compound, space group, method, enthalpy of formation [eV per atom]
Pd₅Bi₃, "Cmcm, orthorhombic", DFT-r2SCAN, -0.22